scalar-relativistic LDA predicts that an isolated S⁰–Ar⁰ atom pair (lowest-energy state found, with respect to the isolated atoms) (remark: not checked against measurements) has an interaction energy at a separation of 1 Å of 79.48 eV, an interaction energy at a separation of 1.1 Å of 49.81 eV, an interaction energy at a separation of 1.2 Å of 30.99 eV, an interaction energy at a separation of 1.3 Å of 19.18 eV, an interaction energy at a separation of 1.4 Å of 11.80 eV and an interaction energy at a separation of 1.5 Å of 7.203 eV.
scalar-relativistic CCSD(T) gives an isolated Al⁰–Ar⁰ atom pair (lowest-energy state found, with respect to the isolated atoms) (remark: not checked against measurements) an interaction energy at a separation of 1 Å of 75.43 eV, an interaction energy at a separation of 1.1 Å of 52.24 eV, an interaction energy at a separation of 1.2 Å of 35.53 eV, an interaction energy at a separation of 1.3 Å of 24.00 eV, an interaction energy at a separation of 1.4 Å of 16.25 eV and an interaction energy at a separation of 1.5 Å of 11.09 eV.
scalar-relativistic r²SCAN predicts that an isolated pair of neutral Ni atoms (lowest electronic state found, relative to the separate atoms) (remark: not checked against measurements) has an interaction energy at a separation of 2 Å of -2.049 eV.
scalar-relativistic MP2 gives an isolated Sr⁰–Bi⁰ atom pair (lowest-energy state found, with respect to the isolated atoms) (remark: not checked against measurements) an interaction energy at a separation of 1 Å of 297.3 eV.